Computed values

According to DFT (r2SCAN), tetragonal bismuth tetroxide (I41/amd, No. 141) has a density of states N(E) averaged over approximately EF ± 0.2 eV of 0.255 states/eV per atom.